DFT results

When a free-standing (110) film of 6 cation layers cut from rutile (P42/mnm) TiO2 (2×1 cell, bare, doped with 1 Ce for Ti per 38 Å² cell, dopants in the middle layers) is calculated with r2SCAN+rVV10 (remark: not checked against measurements; the k-mesh can miss a band edge), the ionization energy (IE) on the side with the higher vacuum energy is 7.77 eV, the ionization energy of the surface with the lower vacuum level is 7.34 eV, the electron affinity of the surface with the higher vacuum level is 5.81 eV, the electron affinity (EA) on the lower-vacuum-level side is 5.38 eV and the calculated band gap (counting any surface states) is 1.96 eV. When the reaction O-H* + O-SiCl3* → (O)2SiCl2* + HCl (later ligand exchange; following O-H* + SiCl4 → O-SiCl3* + HCl; the grafted Si is bonded to two O of the surface) on hydroxylated monoclinic HfO2(-111), with 2.3 terminal OH and 2.3 bridging OH per nm² (1.31 nm² cell) is calculated with r2SCAN+rVV10 (remark: other bonds change too; the saddle may be that of another motion), the zero-point correction to the activation barrier (from an intermediate) is -0.10 eV. We ran B3LYP-D4/C-PCM with no outer waters on aqueous-phase [CrO$_{3}$(H$_{3}$PO$_{4}$)] (tetrahedral, singlet, ligand bound by 1 phosphoryl O, protonated at phosphoryl O ×3; ligand, in any protonation state: phosphate) and found that its highest harmonic vibrational frequency is 3707 cm⁻¹. When an O atom (bonded to 2 In and 1 Ga at 1.87 to 2.14 Å) (the lower in coupling of 2 such) in amorphous In-Ga oxide (In:Ga = 2:1) (defect-free, quenched sample 8) is calculated with r2SCAN with semicore states (remark: such values missed their lab check; a learned potential made the glass), the ¹⁷O NMR quadrupolar coupling parameter C_Q is 3.37 MHz. When a freestanding (0001)-oriented film of wurtzite AlN (P63mc, 7 cation layers thick) (2×2 cell, with 3 × (OH⁻ added on the positive face and H⁺ added on the negative face) per 33 Å² cell) is calculated with r2SCAN+rVV10 (remark: not checked against measurements; the bare film is only metastable), the H$_{2}$O uptake energy of the bare film, normalised to the number of charge pairs placed on its faces (negative if favourable) is -5.670 eV. We ran r²SCAN on Ti diffusion along the coincidence interface of Mo(110) with Si-terminated 3C-SiC(111) (matched at 6:5 surface cells, rotated by 19.5°, SiC strained by 2.3% and 0.2%) (remark: this method missed its lab check; an idealized interface; may depend on the cell's width) and found that its E$_{m}$(Ti_i) along [$\bar{1}$11], interstitial or interstitialcy is 1.17 eV and its E$_{m}$(Ti_i) along [1$\bar{1}$2], interstitial or interstitialcy is 1.17 eV. When a bilayer of GaSe-type In2SeTe (Se-In-In-Te from the bottom) with its upper layer shifted 7/12 of the cell's long diagonal from AbbA AbbA stacking (sites lettered from the bottom, anions in capitals, AbbA BccB is at 1/3) is calculated with r2SCAN+rVV10 (remark: not checked against measurements), the ΔE vs. AbbA BccB stacking is 14.05 meV per unit cell, the spacing of the atomic planes bounding the van der Waals gap is 3.339 Å and the dipole potential step (upper vacuum relative to lower vacuum) is 520.4 mV. We ran optB88-vdW//rev-vdW-DF2 on the surface reaction CH$_{3}$CH$_{2}$I_ads → C$_{2}$H$_{5}$_ads + I_ads on Ru(0001) with 2.9 × 10¹⁴ cm⁻² of preadsorbed CH$_{2}$CHCH$_{2}$ (1.02 nm² cell) (remark: the same calculation in rev-vdW-DF2 missed its lab check on clean surfaces' barriers; the program warned about an electronic state; any barrier to entering the layer is left out) and found that its TS energy vs. gas-phase reactant is -0.96 eV. When H$_{2}$ adsorbed on the Cl-precovered (8.0 nm⁻²), Si-terminated (112) surface of tetragonal WSi$_{2}$ (1.24 nm² cell) is calculated with rev-vdW-DF2 (remark: the surface itself rearranges; the layer has a lower arrangement that the search missed; may include a further rebuilding of the surface), the net charge of the adsorbed species by Bader analysis is 0.00 e, the change in work function due to adsorption is -0.04 eV and the wavenumber of the stiffest harmonic adsorbate mode is 4286 cm⁻¹. We ran transition-state theory on r2SCAN+rVV10 on one Co adatom at the A step of Ir(111), the step with a square microfacet (remark: this method missed its lab check on barriers; the prefactor is assumed, and may be tenfold off) and found that its step-down rate per path via exchange with a step-edge atom at 25 °C is 0.0081 s⁻¹, its step-down rate per path via exchange with a step-edge atom at 100 °C is 6.5 s⁻¹, its step-down rate per path via exchange with a step-edge atom at 250 °C is 13000 s⁻¹ and its step-down rate per path via exchange with a step-edge atom at 400 °C is 920000 s⁻¹. We ran transition-state theory on r2SCAN+rVV10 with PBEsol's prefactor on a single Co adatom at a close-packed step of Nb(110) (remark: this method missed its lab check on barriers; functionals disagree on its spin; the slab's magnetism may be an artefact) and found that its hop frequency per pathway for crossing the descending step at 25 °C is 1.1e-05 s⁻¹, its hop frequency per pathway for crossing the descending step at 100 °C is 0.033 s⁻¹, its hop frequency per pathway for crossing the descending step at 250 °C is 300 s⁻¹ and its hop frequency per pathway for crossing the descending step at 400 °C is 48000 s⁻¹. When the ligand transfer F* + AlCl(CH3)2 → CH3* + AlFCl(CH3), which hands CH3 to a top Ga atom (originally bonded to 3 N and 3 F) on F-covered GaN(0001) having three F atoms for each four uppermost Ga (1.40 nm² cell) is calculated with r2SCAN+rVV10 (remark: not checked against measurements; the polar slab has an unscreened field), the reaction energy to the adsorbed products, referenced to the separated reactants, excluding desorption is -4.47 eV and the overall reaction energy for the lowest-energy surface structure found, separated reactants to separated products is -1.00 eV. We ran HSE06 on r2SCAN geometries on an O atom (bonded to 2 In and 2 Zn; 3.03 Å from the defect) at interstitial H (charge -1; as H on metal; nearest metals Zn at 1.6 Å, Zn at 2.2 Å, Zn at 2.7 Å, In at 2.8 Å and Zn at 3.0 Å) in indium zinc oxide (amorphous, 2 In per 1 Zn) (remark: such values missed their lab check; a learned potential made the glass; usually not the lowest form at this charge; includes a lasting rearrangement of the glass) and found that its ¹⁷O NMR quadrupolar coupling parameter C_Q is 3.71 MHz. We ran r²SCAN on interstitially incorporated Ti in amorphous Mo$_{2}$C (relaxed from the largest voids, mean over sites) (remark: this method missed its lab check; a learned potential made the glass; single hops understate the barrier to diffusion) and found that its E$_{m}$ of the easiest single hop is 1.96 eV and its dissolution energy at the saddle point of the lowest-barrier hop, relative to bulk Ti is 1.85 eV. We ran r²SCAN on an O atom (bonded to 3 In and 1 Ga; 2.55 Å from the defect) at interstitial H (charge +1; as a hydroxyl; nearest metals Ga at 2.4 Å, Zn at 2.4 Å, Zn at 2.6 Å, In at 2.6 Å and In at 2.7 Å) in amorphous 3:2:1 indium-gallium-zinc oxide (remark: not checked against measurements; a learned potential made the glass; without the cell's charged background, about 0.2 eV higher per unit of positive charge; with the core hole its sign may differ) and found that its initial-state O 1s core-level binding energy shift relative to the O average in the defect-free film is 0.33 eV and its initial-state oxygen 1s core-electron binding energy minus that of the same atom without the defect is 0.18 eV. When polar orthorhombic ZrO$_{2}$ (space group Pca2_1) with 6.25% of the cations replaced by Sc and 3.12% of the anions replaced by H (stress-free, one quasi-random Zr30Sc2O62H2 cell, single domain, axis 1 the long one and 3 along the polarization as counted from fluorite) is calculated with r2SCAN+rVV10 (remark: not checked against measurements), the piezoelectric constant e$_{33}$ is -1.46 C/m², the piezoelectric constant e$_{31}$ is -1.52 C/m², the piezoelectric constant e$_{32}$ is -1.79 C/m², the piezoelectric constant e$_{15}$ is -0.24 C/m² and the piezoelectric constant e$_{24}$ is 0.64 C/m². When Ga-site Ni impurity at the Lomer edge dislocation with As core in gallium monoarsenide [F$\bar{4}$3m] (Burgers vector 1/2⟨110⟩, line along ⟨110⟩, glide plane (001), core structure: 5/7 ring, one defect per 16.0 Å of line) is calculated with HSE06 on r2SCAN geometries (remark: the same calculation in r2SCAN missed its lab check in Si; may be much too strong, as the cell's other dislocations add to the shear; includes the potential of a charged line, which depends on the cell; the crystal between the cell's cores is strongly sheared), the dislocation binding energy of the defect with charge -1, positive if attractive is 0.80 eV. We ran r²SCAN on Si on Sb's site next to interstitial H in zinc-blende GaSb [F-43m] (charge 0, C3v symmetry, local vibrational mode: the 2nd highest of 4, a bend or wag of H across its bonds to Si and Ga, 2-fold degenerate) (remark: less sure, as it changed much with one k-point) and found that its Δω$_{harm}$ (²⁸Si→³⁰Si at defect Si) is -1.7 cm⁻¹. When the aqueous cleavage of the Si-O bond of Si(NH2)3-OSiH3 (a cluster model of silicon oxynitride) by F⁻ with NH4⁺ (3 further explicit waters, etchant at 1 mol/L, its parts already together, associative path) is calculated with ωB97M-V/SMD//B3LYP-D4 (remark: this method missed its lab check; probably overstates the barrier, as another protonated group would leave first), the gas-phase electronic component of the free-energy barrier at 25 °C is 152.4 kJ mol⁻¹, the continuum solvation component of the Gibbs free energy barrier at 25 °C is -76.9 kJ mol⁻¹, the zero-point energy contribution to the Gibbs free energy of activation at 25 °C is -6.3 kJ mol⁻¹, the thermal enthalpy contribution to the Gibbs free energy of activation at 25 °C is -0.4 kJ mol⁻¹ and the −TΔ‡S (25 °C) is 0.8 kJ mol⁻¹. When S trapped at a vacancy of Ti in TiAl3 [I4/mmm] (S next to 3 Ti and 9 Al, one Al atom moved from its own site to a site of Ti, including the vacancy's formation, S taken from S2 gas, removed Ti referred to the pure element) is calculated with RPBE on rescaled r2SCAN geometries (remark: not checked against measurements), the solution energy E$_{sol}$ excluding zero-point energy is 1.56 eV and the ΔE$_{sol}$ (with r2SCAN ZPE correction) is 1.58 eV. We ran harmonic transition-state theory on rev-vdW-DF2 on the reaction IrH(PF3)4* → Ir(PF3)4* + H* on Al/Ir-terminated IrAl(110) (remark: this method missed its lab check on barriers; the barrier may be far too high, as the top wasn't joined to the reactant; no saddle, as the path falls straight to the products; further bonds break past the saddle) and found that its base-10 logarithm of the forward reaction rate constant in s⁻¹ at 200 °C is 5.9, its base-10 logarithm of the forward reaction rate constant in s⁻¹ at 300 °C is 7.1, its base-10 logarithm of the forward reaction rate constant in s⁻¹ at 400 °C is 8.0, its 300 °C reverse rate constant per site at unit coverages, log10(k/s⁻¹) is -2.9 and its log10 of the reactive sticking probability at 300 °C is -6.0. We ran dielectric-dependent range-separated hybrid r2SCAN on Re on In's site in free-standing monolayer InSe and found that its lowest-energy charge state for a mid-gap Fermi level is 0.00 e, its stable charge state, max. is 1 e and its stable charge state, min. is -1 e. We ran rev-vdW-DF2 on the band of the free O-H stretch of hydrogen-bonded OH2 bonded to La (one mode per cell) at the reacting site after the step La-O-H* + Hf(NMe2)4 → La-O-Hf(NMe2)3* + HNMe2 (earlier: LaCp3 binds at O-H and loses Cp as CpH, then H2O replaces the grafted group's Cp with OH, releasing CpH (twice)) on α-cristobalite SiO$_{2}$(101) with a single-silanol density of 4.9 nm⁻² (1.6 nm² cell) (remark: such values missed their lab check in r2SCAN+rVV10; other bonds also changed, which the equation doesn't show; the product may have lower forms) and found that its vibrational frequency in the harmonic approximation is 3712 cm⁻¹. We ran r²SCAN on the O$_{i}$–Si$_{In}$ center in c-diindium trioxide (charge +1, C1 symmetry, local vibrational mode: the 2nd highest of 5 found about its light atoms, mainly a stretch of O-Si) and found that its squared amplitude of the normalised mass-weighted eigenvector on one O atom at a distance of 1.70 Å from the defect Si is 0.67, its fraction of the mode's kinetic energy localized on the defect's Si atom is 0.24 and its displacement angle θ relative to ⟨111⟩ (defect Si) is 18 deg. When V_Ga near the HfO$_{2}$/GaN(0001) interface (1.6 Å into the GaN from interface 2, the N face, (000-1), of GaN against HfO2, at a site bonded to 4 N, Fermi level at the VBM of GaN, against α-Ga) is calculated with r²SCAN (remark: one site in one model; the defect moves or rebonds away from this site; includes a wider rearrangement of the stack; not converged with the cell's size; not checked against measurements), the E^f (q = +4) is 0.73 eV. We ran r²SCAN on the point defect Ru$_{Ti}$ in rutile titanium(IV) oxide (net spin 1 μB at charge +3 and 2 μB at charge +2) (remark: depends on the cell's size; such energies were too low in their lab check) and found that its vertical emission energy for radiative electron capture at charge state +3 is 1.56 eV. We ran RPBE//rev-vdW-DF2 on the reaction Al(CH3CH(CH2)CH3)(dmap)* → Al(dmap)* + CH3CH(CH2)CH3* on Al-terminated Ni2Al3(10-11) (dmap: 1-dimethylamino-2-propoxide) and found that its activation energy from the adsorbed reactant is 1.23 eV. When the reaction CH2* → CH* + H* (decomposition of an adsorbed fragment; the group's H moves to a surface Si atom that is two bonds from its site) bridging the two atoms of one dimer (Si and Si) on otherwise uncovered silicon (001) surface with 2×1 periodicity (2.36 nm² cell) is calculated with transition-state theory on HSE06-D3(BJ)//r2SCAN+rVV10 (remark: r2SCAN+rVV10 missed its lab check on barriers), the log10 of the rate coefficient for crossing the barrier, in s⁻¹, at 400 °C is -3.6, the log10 of the rate coefficient for crossing the barrier, in s⁻¹, at 600 °C is 0.2, the log10 of the rate coefficient for crossing the barrier, in s⁻¹, at 800 °C is 2.7 and the log10 of the rate coefficient for crossing the barrier, in s⁻¹, at 1000 °C is 4.3. We ran r2SCAN+rVV10 on a polar tetragonal (P4mm) PbZr$_{0.5}$Ti$_{0.5}$O$_{3}$(001) slab between the (001) faces of two short-circuited nickel electrodes (16 cation planes thick, ending in (Zr,Ti)O2 below and PbO above, ordered alloy, fcc Ni strained to fit the film, single domain) (remark: not checked against measurements; an interface reacted; carriers spilled into the film in r2SCAN+rVV10, so barriers and fields reflect a pinned band edge, not the interface; such voltages were far off in lab checks, mostly with the wrong sign) and found that its built-in potential V$_{bi}$ (n-type Schottky barrier at the top electrode minus that at the bottom, at D = 0) is 0.46 V. We ran rev-vdW-DF2 on inward diffusion of N at the Si-terminated ZrSi2(021) surface (axes c < a < b, the most weakly bound atom of an adsorbed layer of 4.9 N atoms/nm² (3 per cell), with the others left on the surface, from its most stable site on the surface to that up to 2.58 Å deep) (remark: not checked against measurements; the highest saddle may be that of a move along the surface) and found that its barrier zero-point correction ΔZPE is -0.03 eV. When Br randomly substituted for Mo in molybdenum [Im$\bar{3}$m] (3.0 per 100 lattice sites) is calculated with GGA-PBEsol, the mass density is 10.4 g/cm^3 and the volumetric strain with respect to the ideal crystal with an equal number of sites (error bar of at least 0.5 percentage points) is 0.2 %. When an O atom (bonded to 3 In at 2.18 to 2.26 Å) in indium zinc oxide (amorphous, 5 In per 1 Zn) (defect-free, quenched sample 4) is calculated with r2SCAN with semicore states (remark: such values missed their lab check; a learned potential made the glass), the ¹⁷O NMR quadrupolar coupling parameter C_Q is 2.15 MHz.